crystal	case	theory	remark	result
reaction Rh(MeCp)(chd)* → Rh(chd)* + (MeCp)* on Rh(211) precovered with 1.7 (MeCp) per nm²	1.78 nm² cell, chd: 1,3-cyclohexadiene	harmonic transition-state theory on optB88-vdW//rev-vdW-DF2	the same calculation in rev-vdW-DF2 missed its lab check on clean surfaces' barriers; an adsorbed state may be short-lived; the layer has a lower arrangement that the search missed; the barrier may be far too high, as the top wasn't joined to the reactant; no saddle, as the path falls straight to the products; may be too fast, as any rise to the separated fragments isn't counted	lg(k_fwd/s⁻¹) at 200 °C 7.8; lg(k_fwd/s⁻¹) at 300 °C 8.6; lg(k_fwd/s⁻¹) at 400 °C 9.2
the reaction HCOOH* → COOH* + H* on Ir(211) precovered with 1.8 CH2CHCH2 per nm²	1.09 nm² cell	harmonic transition-state theory on optB88-vdW//rev-vdW-DF2	the same calculation in rev-vdW-DF2 missed its lab check on clean surfaces' barriers	lg(k_fwd/s⁻¹) at 200 °C 11.2; lg(k_fwd/s⁻¹) at 300 °C 11.5; lg(k_fwd/s⁻¹) at 400 °C 11.7; log10 of the reverse reaction rate per site in s⁻¹ at unit coverages and 300 °C 2.7
the reaction CH3OH* → CH3O* + H* on Ru(0001) precovered with 9.8 CO per nm²	1.02 nm² cell	harmonic transition-state theory on r2SCAN+rVV10//rev-vdW-DF2	the same calculation in rev-vdW-DF2 missed its lab check on clean surfaces' barriers; the barrier may be too high, as the path starts above the reactants' lowest state	lg(k_fwd/s⁻¹) at 200 °C 3.8; lg(k_fwd/s⁻¹) at 300 °C 5.5; lg(k_fwd/s⁻¹) at 400 °C 6.6; log10 of the reverse reaction rate per site in s⁻¹ at unit coverages and 300 °C 0.5
the reaction MoO2(acac)2* → MoO2(CH3C(O)CHC(CH2)O)(acac)* + H* on Mo(321)	acac: acetylacetonate	harmonic transition-state theory on RPBE//rev-vdW-DF2	the barrier may be far too high, as the path may not begin at the reactant's lowest pose	lg(k_fwd/s⁻¹) at 200 °C 9.5; lg(k_fwd/s⁻¹) at 300 °C 10.1; lg(k_fwd/s⁻¹) at 400 °C 10.6